Calculated properties

Within MACE-MPA-0 (machine-learned potential), ZrTi4N5 in I4/m (-3% uniaxial strain along [100]) is found to have an E(ε) − E(0) of 12.40 meV/atom and a uniaxial stress (tension positive) of -13.40 GPa.
ordered Li$_{3}$OCl$_{0.5}$Br$_{0.5}$ in P4/mmm (uniaxial strain ε = +2.4% along [001]) was studied in MACE-MPA-0 (machine-learned potential), where its E(ε) − E(0) equals 1.603 meV/atom and its uniaxial stress (tension positive) equals 1.674 GPa.
Within PET-MAD-S 1.6+D3(BJ) (machine-learned potential), Li$_{4}$AgF$_{5}$ in C2/m (-1.5% biaxial strain parallel to (001)) is found to have an E(ε) − E(0) of 1.438 meV/atom and a mean in-plane stress (negative in compression) of -1.635 GPa.
ordered Ga$_{0.5}$Al$_{0.5}$P$_{0.5}$As$_{0.5}$ in R3m (+1% biaxial strain parallel to (11-20), zero out-of-plane strain) was studied in GFN1-xTB (tight binding), where its E(ε) − E(0) equals 2.085 meV/atom and its mean in-plane stress (negative in compression) equals 1.445 GPa.
Within rigid-ion Morse (force field), K2NiF4-type Ca2SiO4 in I4/mmm (+2% biaxial strain in the (110) plane) is found to have an E(ε) − E(0) of 10.48 meV/atom and a mean in-plane stress (negative in compression) of 7.327 GPa.
21R-SiC in R3m (sheared by +6.75% between the [11-20] and [1-100] axes) was studied in PET-MAD-S 1.6+D3(BJ) (machine-learned potential), where its E(ε) − E(0) equals 25.34 meV/atom and its tangential stress equals 12.02 GPa.
Within PBEsol, β-Sn$_{3}$N$_{4}$ (+1% biaxial strain parallel to (0001)) is found to have an E(ε) − E(0) of 2.243 meV/atom and a mean in-plane stress (negative in compression) of 2.070 GPa.
Within MACE-MPA-0 (machine-learned potential), Ti$_{5}$Mo$_{2}$C$_{3}$N$_{4}$ in Cm (+1.5% biaxial strain parallel to (001)) is found to have an E(ε) − E(0) of 8.220 meV/atom and a mean in-plane stress (negative in compression) of 8.642 GPa.
Within PBEsol, ordered Sn$_{0.75}$Si$_{0.25}$O$_{2}$ in R-3 (+1% biaxial strain parallel to (0001), zero out-of-plane strain) is found to have an E(ε) − E(0) of 3.269 meV/atom and a mean in-plane stress (negative in compression) of 5.591 GPa.
Within rigid-ion Morse (force field), MgZn3O4 in P3m1 (+1% uniaxial strain along [0001]) is found to have an E(ε) − E(0) of 0.325 meV/atom and a uniaxial stress (tension positive) of 0.915 GPa.
ordered Sn$_{0.5}$Ge$_{0.5}$O in P4/nmm (uniaxial strain ε = +3% along [110]) was studied in optB88-vdW, where its E(ε) − E(0) equals 7.531 meV/atom and its uniaxial stress (tension positive) equals 4.805 GPa.
Within SevenNet-0 (machine-learned potential), HfTi$_{2}$VS$_{8}$ in Pmmm (-2% biaxial strain parallel to (100)) is found to have an E(ε) − E(0) of 6.022 meV/atom and a mean in-plane stress (negative in compression) of -2.410 GPa.
Within MACE-MPA-0 (machine-learned potential), ordered Mg$_{0.1}$Cd$_{0.1}$Zn$_{0.8}$O in P3m1 (uniaxial strain ε = -1% along [1-100]) is found to have an E(ε) − E(0) of 0.426 meV/atom and a uniaxial stress (tension positive) of -1.064 GPa.
MgZnO2 in Cm (+2.4% uniaxial strain along [010]) was studied in rigid-ion Morse (force field), where its E(ε) − E(0) equals 1.704 meV/atom and its uniaxial stress (tension positive) equals 1.815 GPa.
Within MACE-MPA-0+D3(BJ) (machine-learned potential), ordered W$_{0.5}$Mo$_{0.5}$SSe in Pm (-1.5% biaxial strain parallel to (001)) is found to have an E(ε) − E(0) of 7.140 meV/atom and a mean in-plane stress (negative in compression) of -4.142 GPa.
Within PBEsol, LaBiAl$_{2}$O$_{6}$ in P4$_{2}$/mcm (uniaxial strain ε = +1.5% along [100]) is found to have an E(ε) − E(0) of 2.092 meV/atom and a uniaxial stress (tension positive) of 4.381 GPa.
Within PET-OMAD-S (machine-learned potential), WIr$_{3}$O$_{8}$ in R-3 (+1.2% biaxial strain parallel to (0001)) is found to have an E(ε) − E(0) of 2.912 meV/atom and a mean in-plane stress (negative in compression) of 3.719 GPa.
Within PET-OMAD-S (machine-learned potential), Mg3Ag13 in P4mm (-1% biaxial strain in the (001) plane) is found to have an E(ε) − E(0) of 1.185 meV/atom and a mean in-plane stress (negative in compression) of -1.177 GPa.
Within PET-OMat-S (machine-learned potential), a nanosheet of SnS (in-plane strain: +1.5%, biaxial) is found to have an E(ε) − E(0) of 2.631 meV/atom and an avg. in-plane σ$_{2D}$ (tension > 0) of 0.607 N/m.
ordered In$_{0.25}$Ga$_{0.5}$Al$_{0.25}$Sb in R3m (+1.5% biaxial strain parallel to (0001)) was studied in PBEsol, where its E(ε) − E(0) equals 4.170 meV/atom and its mean in-plane stress (negative in compression) equals 1.478 GPa.
CrFe$_{2}$ in Fmmm (+0.5% biaxial strain parallel to (001)) was studied in MEAM (force field), where its E(ε) − E(0) equals 0.642 meV/atom and its mean in-plane stress (negative in compression) equals 1.722 GPa.
Within SevenNet-0 (machine-learned potential), IrRhPt$_{6}$ in P-6m2 (-1.2% biaxial strain parallel to (0001)) is found to have an E(ε) − E(0) of 4.806 meV/atom and a mean in-plane stress (negative in compression) of -4.317 GPa.
Within PET-OMAD-S (machine-learned potential), B2 YRh in Pm-3m (ε = -2.25% along [001], all other strain components zero) is found to have an E(ε) − E(0) of 4.483 meV/atom and a uniaxial stress (tension positive) of -3.383 GPa.
Within LDA, Bi$_{3}$Se$_{4}$ in R-3m (uniaxial strain ε = +0.8% along [1-100]) (remark: doubtful) is found to have an E(ε) − E(0) of -0.063 meV/atom.
Within PBEsol, cubic V$_{3}$Si (+1% biaxial strain parallel to (001)) is found to have an E(ε) − E(0) of 1.006 meV/atom and a mean in-plane stress (negative in compression) of 2.482 GPa.
Within GFN1-xTB (tight binding), Pb2SeTe in Pm (+3% biaxial strain in the (010) plane, other dimensions held) is found to have an E(ε) − E(0) of 21.37 meV/atom and a mean in-plane stress (negative in compression) of 3.490 GPa.
Cu$_{2}$Sb in P4/nmm (uniaxial strain ε = -1% along [110]) was studied in PET-OMAD-S (machine-learned potential), where its E(ε) − E(0) equals 0.420 meV/atom and its uniaxial stress (tension positive) equals -0.876 GPa.
Within MACE-MPA-0 (machine-learned potential), ordered Y$_{3}$In$_{0.5}$Ga$_{0.5}$N$_{4}$ in C2/m (ε = +1.6% along [010], all other strain components zero) is found to have an E(ε) − E(0) of 2.835 meV/atom and a uniaxial stress (tension positive) of 4.004 GPa.
Within MACE-MPA-0 (machine-learned potential), FeNiB$_{2}$ in Amm2 (uniaxial strain ε = +2% along [010]) is found to have an E(ε) − E(0) of 2.036 meV/atom and a uniaxial stress (tension positive) of 4.085 GPa.
MgZn$_{2}$O$_{3}$ in Cm (-0.8% biaxial strain parallel to (001)) was studied in PET-OMat-S (machine-learned potential), where its E(ε) − E(0) equals 0.996 meV/atom and its mean in-plane stress (negative in compression) equals -1.611 GPa.
Within PBE, GeSi2N4 in Cc (-0.8% uniaxial strain along [100]) is found to have an E(ε) − E(0) of 0.466 meV/atom and a uniaxial stress (tension positive) of -1.716 GPa.
CsBa2AsBr2 in P-6m2 (+0.75% biaxial strain in the (0001) plane) was studied in PBE, where its E(ε) − E(0) equals 0.648 meV/atom and its mean in-plane stress (negative in compression) equals 0.326 GPa.